DFT results

Crystal; Case; Method; Remark; Log10 of the uptake rate on Mo(110) over that on SiOCH (150 °C); Log10 of the uptake rate on Mo(110) over that on SiOCH (250 °C); Log10 of the uptake rate on Mo(110) over that on SiOCH (350 °C)
bare Mo(110) against SiOCH (modelled by methylated amorphous SiO₂ with 2.8 Si-CH₃ and 1.4 OH per nm²); "initial uptake of bis(ethylcyclopentadienyl)ruthenium after the inhibitor bis(dimethylamino)dimethylsilane (100 Pa; a full layer wherever it stays), 10 Pa precursor partial pressure"; transition-state theory on rev-vdW-DF2//r²SCAN+rVV10 (no better than guessing on published processes); "this method missed its lab check on sticking probabilities; first steps on ideal surfaces, not a film's selectivity; one patch of a glass that a learned potential made; the slab may have a lower form; this approach missed its lab check on selectivity; uptake on Mo(110) may be too high; uptake on SiOCH may be too high"; 20.0; 15.1; 11.9